DFT results

Crystal	Case	Theory	Remark	Trap energy ET − EV for the 0/-1 transition, with respect to the Al0.25Ga0.75N valence band [eV]	Thermodynamic transition level (0/-1), energy below the conduction band edge of Al0.25Ga0.75N [eV]	(0/-1) charge transition level above the a-SiO2 VBM [eV]	Trap depth below the conduction band of amorphous SiO2, 0/-1 transition [eV]
Ga substituting for Si near the SiO2/Al0.25Ga0.75N interfaces on both polar faces	2.3 Å into the amorphous SiO2 from interface 1, the metal face, (0001), of Al0.25Ga0.75N against SiO2, at a site bonded to 4 O	HSE	one site in one model; a metastable level; includes a wider rearrangement of the stack; this method missed its lab check	0.25	3.47	1.25	6.22